[RPBE//r²SCAN+rVV10] β-Si3N4(0001) with a mixed termination of 6.0 OH nm⁻² and 6.0 NH nm⁻², etch step (*N)2(*NH)SiF + HF(g) → (*N)2SiF2···*NH2 (HF adding across the Si-N back bond (to *NH), with a neighbouring group of the surface as the proton's relay), 1.50 nm² supercell (remark: r2SCAN+rVV10 missed its lab check on barriers; the surface is metastable, as it has a lower form): forward barrier from the adsorbed state = 1.38 eV, transition-state energy relative to the separated reactants = 1.12 eV, activation energy of the reverse reaction = 0.31 eV
[optB88-vdW//r²SCAN+rVV10] disordered RuO2 on Ru(0001) with an OH density of 3.8 nm⁻² (ruthenium native-oxide model), reaction O-H* + MoF6 → O-MoF5* + HF, 1.57 nm² surface unit cell (remark: r2SCAN+rVV10 missed its lab check on barriers; a higher saddle may lie on the way; a structure isn't fully relaxed; its electronic state is in doubt; one patch of a glass that a learned potential made; the reference surface relaxed to a lower form): activation energy E_a referenced to the adsorbed state = 0.42 eV, transition-state energy relative to the separated reactants = -0.93 eV
[r²SCAN+rVV10] otherwise hydrogen-covered silicon (001)-(2×1) surface with SB steps in the nonrebonded configuration, reaction SiH3Cl(g) → SiH2Cl* + H* (dissociative adsorption) at two neighbouring atoms of a step's edge (bare Si and bare Si), surface cell area 4.73 nm² (remark: this method missed its lab check on barriers; a spin crossing wasn't calculated; its electronic state is in doubt): E_a (relative to the adsorbed state) = 0.19 eV, transition-state energy relative to the separated reactants = -0.10 eV, reverse reaction barrier = 2.28 eV, overall reaction barrier, maximum energy rise from any state to a subsequent state = 0.19 eV
[rev-vdW-DF2//r²SCAN+rVV10] clean (100)-oriented TiN surface, reaction Zr(NMe2)4 → C8H23N4Zr* + H* (by C-H scission, on the surface's metal atoms; Zr(NMe2)4 = tetrakis(dimethylamido)zirconium) at a full inhibitor layer of acetic acid (bound by AcOH → C2H3O2* + ½ H2; 5.6 per nm²), 1.78 nm² surface unit cell (remark: not checked against measurements; from a constrained structure, not a true saddle; its electronic state is in doubt): activation energy E_a referenced to the adsorbed state = 3.08 eV
[r²SCAN+rVV10] hydroxylated monoclinic ZrO2(-111) with 4.5 bridging OH nm⁻², reaction O-H* + Hf(NMe2)4 → O-Hf(NMe2)3* + HNMe2 (Hf(NMe2)4 = tetrakis(dimethylamido)hafnium), 1.33 nm² surface unit cell (remark: this method missed its lab check on barriers; includes a rearrangement of the surface): activation energy E_a referenced to the adsorbed state = 0.52 eV
[rev-vdW-DF2//r²SCAN+rVV10] hydrogen-passivated silicon (001) surface with 2×1 periodicity, reaction SiH4(g) + H* → SiH3* + H2(g) (exchange with a surface group; the two bonds swap partners) at a surface Ge atom next to Si, surface cell area 2.36 nm² (remark: not checked against measurements): E_a (relative to the adsorbed state) = 2.28 eV, transition-state energy relative to the separated reactants = 2.09 eV, reverse barrier from the adsorbed products = 2.45 eV, E_a,overall incl. desorption (largest energy increase from any state to a later one) = 2.28 eV
[ωB97M-V//r²SCAN+rVV10] methylated a-SiO2 (SiOCH model) with 2.8 Si-CH3 and 1.4 OH per nm², reaction OH* + BuSH → SBu* + H2O (BuSH = butanethiol), 1.45 nm² surface unit cell (remark: r2SCAN+rVV10 missed its lab check on barriers; one patch of a glass that a learned potential made; the slab may have a lower form): activation energy E_a referenced to the adsorbed state = 1.82 eV, transition-state energy relative to the separated reactants = 1.05 eV
[rev-vdW-DF2//r²SCAN+rVV10] bare tetragonal W2N(001), of the β-Mo2N type, reaction H2 → H* + H* (with one H going to the surface's N), 1.46 nm² surface unit cell (remark: r2SCAN+rVV10 missed its lab check on barriers; its electronic state is in doubt; the adsorbed molecule has a nearly broken bond; the slab has a lower form): activation energy E_a referenced to the adsorbed state = 1.26 eV
[r²SCAN+rVV10] otherwise H-covered GaN(0001), reaction GaH(g) + NH2* → NH(GaH2)* (insertion in a surface bond) at a surface Ga atom, H on three top atoms in four, a neighbouring Ga bears H, 1.05 nm² cell (remark: not checked against measurements; the surface rearranged as it relaxed): E_a (relative to the adsorbed state) = 2.63 eV, transition-state energy relative to the separated reactants = -0.50 eV, reverse reaction barrier = 1.77 eV
[RPBE//r²SCAN+rVV10] H-covered Si(001)-(2×1) having one Sb atom as the nearest non-bonded neighbour of the reaction site among equivalent top-layer sites, reaction H* + H* → H2(g) (recombinative desorption) at the two atoms of one dimer (Si-H and Si-H), H-free Sb, 2.36 nm² cell (remark: r2SCAN+rVV10 missed its lab check on barriers): barrier height = 2.53 eV, reverse barrier from the adsorbed products = 0.67 eV
[HSE06-D3(BJ)//r²SCAN+rVV10] OH-covered Cu2O(100) (5.6 bridging OH per nm²), a model for native Cu oxide, reaction O-H* + Hf(MeCp)2Me(OMe) → O-Hf(MeCp)2Me* + MeOH (Hf(MeCp)2Me(OMe) = methoxo(methyl)bis(methylcyclopentadienyl)hafnium), 1.43 nm² surface unit cell (remark: r2SCAN+rVV10 missed its lab check on barriers): activation energy E_a referenced to the adsorbed state = 0.69 eV, transition-state energy relative to the separated reactants = -0.64 eV
[r²SCAN+rVV10] clean silicon (001) 2×1 surface under an equibiaxial in-plane strain of +3.0%, reaction C (second layer) + Si (top layer) → C (top layer) + Si (second layer) (direct exchange between the top two layers; the two bonded atoms swap places directly, with no adatom or vacancy to help), surface cell area 2.51 nm² (remark: not checked against measurements; a bare dimer is flat rather than buckled in some state; a structure isn't fully relaxed; its electronic state is in doubt; on this stretched face a flat dimer may be lower; the path was followed in a higher electronic state; the surface rearranged as it relaxed): energy barrier measured from an intermediate = 1.32 eV, reverse activation barrier with an intermediate as starting state = 1.95 eV
[HSE06-D3(BJ)//r²SCAN+rVV10] clean Ge(001)-(2×1) surface, reaction Si3H8(g) → SiH(SiH3)2* + H* (dissociative adsorption) at the two atoms of one dimer (bare Ge and bare Ge), surface cell area 2.56 nm² (remark: r2SCAN+rVV10 missed its lab check on barriers): E_a (relative to the adsorbed state) = 0.64 eV, transition-state energy relative to the separated reactants = -0.42 eV, reverse reaction barrier = 1.89 eV, overall reaction barrier, maximum energy rise from any state to a subsequent state = 0.64 eV
[r²SCAN+rVV10] wurtzite CoO(0001) with 5.7 bridging OH per nm² (a model of cobalt's native oxide), reaction OH* + aniline → NHPh* + H2O, 1.40 nm² cell (remark: this method missed its lab check on barriers; includes a rearrangement of the surface): activation energy E_a referenced to the adsorbed state = 0.69 eV
[HSE06-D3(BJ)//r²SCAN+rVV10] amorphous HfO2 film surface with an areal OH density of 6.7/nm², reaction C3H9Si* + H2 → C3H10Si + H* at a full inhibitor layer of (dimethylamino)trimethylsilane (bound by SiMe3(NMe2) + H* → SiC3H9* + C2H7N; 2.5 per nm²), 1.19 nm² surface unit cell (remark: r2SCAN+rVV10 missed its lab check on layers' densities and losses; one patch of a glass that a learned potential made): activation energy E_a referenced to the adsorbed state = 2.35 eV, transition-state energy relative to the separated reactants = 2.20 eV, energy change of reaction from isolated reactants to adsorbed products = 0.72 eV, E(separated products) − E(separated reactants) = 1.32 eV, energy cost of desorbing the volatile by-product = 0.60 eV
[RPBE//r²SCAN+rVV10] W(110) with 0.9×10¹⁴ cm⁻² F adsorbed on the terrace, etch step *W + *F → WF(g) (the W is an adatom, and takes F from the terrace), surface unit cell of 1.13 nm² (remark: not checked against measurements; a higher saddle may lie on the way; the saddle may be that of another motion): activation energy barrier = 0.24 eV
[r²SCAN+rVV10] amorphous Al2O3 film surface with an areal OH density of 7.2/nm², reaction O-H* + Ti(NMe2)4 → O-Ti(NMe2)3* + HNMe2 (Ti(NMe2)4 = tetrakis(dimethylamido)titanium), 1.11 nm² surface unit cell (remark: this method missed its lab check on barriers; one patch of a glass that a learned potential made; other bonds change too; the slab has a lower form): activation energy E_a referenced to the adsorbed state = 0.34 eV, transition-state energy relative to the separated reactants = -1.27 eV
[rev-vdW-DF2//r²SCAN+rVV10] otherwise clean Si(001)-2×1 with one P atom replacing the atom at the nearest equivalent top site not bonded to the site, reaction SiH2Cl* → SiH2* + Cl* (decomposition of an adsorbed fragment; the group's Cl moves to a surface Si atom that is three or more bonds from its site, and its Si atom bonds to a surface Si atom that is two bonds from its site) at the two atoms of one dimer (Si-SiH2Cl and Si-Cl), surface cell area 2.36 nm² (remark: r2SCAN+rVV10 missed its lab check on barriers; a state with two lone dangling bonds may have a lower, spin-polarized form): energy barrier measured from the start of the path = 0.51 eV, overall reaction barrier, maximum energy rise from any state to a subsequent state = 0.51 eV
[r²SCAN+rVV10] InP(100)-(2×2), ending in P dimers with one H each, etch step *In + *PH2 + HF(g) → *In-F + PH3(g) (HF turning PH2 into PH3; once the site has reacted with 1 HF), surface unit cell of 1.39 nm² (remark: not checked against measurements; a spin crossing wasn't calculated): activation energy E_a, referenced to the adsorbed state = 0.42 eV, transition-state energy relative to the separated reactants = -0.15 eV